Calculated properties

With DFT-LDA, we obtain for monolayer CuInP$_{2}$Se$_{6}$ in the CuInP$_{2}$S$_{6}$ structure (biaxially strained by +1%, polar distortion removed, polar-phase cell retained) (remark: not checked against measurements) a ΔE relative to the polar state of 70.3 meV per 10-atom cell.